Crystal & Space group & System & Method & Remark & Result \\
\hline
Ni$_6$SiS$_2$(100) surface & I4mm & slab thickness = 6.9 Å & DFT (PBEsol) & - & E$_{surf}$ 1.4 J/m^2 \\
YBiO2I2 & P4mm & sheet, 2 layers & BEEF-vdW & doubtful & electron affinity (EA) 4.8 eV \\
GaAl$_7$N$_4$P$_4$ & P1 & - & HSE06 hybrid DFT & - & mean Al NN distance 1.935 angstrom \\
CuC$_3$NH$_4$I & P$\bar{1}$ & freestanding sheet, 2L & rVV10 & - & electron affinity (EA) 3.7 eV \\
intermetallic Fe$_3$Co$_4$Ni$_5$ & P2/m & - & HSE06 hybrid DFT & - & D(E) averaged from about 0.4 eV below to about 0.4 eV above E$_F$ 0.313 states/eV per atom; DOS spin polarization near E$_F$ -35.94 %; highest spin moment of any atom 3.287 μB \\
La5Si3O & Fmmm & Sb substituting for Si (9-fold site), 1 in 12 & MS0 & - & D(E) averaged from about 0.4 eV below to about 0.4 eV above E$_F$ 0.766 states/eV per atom \\
intermetallic TaWCo$_4$ & P$\bar{3}$m1 & - & DFT (PBEsol) & - & D(E) averaged from about 0.4 eV below to about 0.4 eV above E$_F$ 1.469 states/eV per atom \\
LiNbO3-type TiZnO$_3$ & - & Sc at the Zn position, 1 in every 8 substituted & SevenNet-0+D3(BJ) (machine-learned potential) & - & substitution energy -5.0 eV \\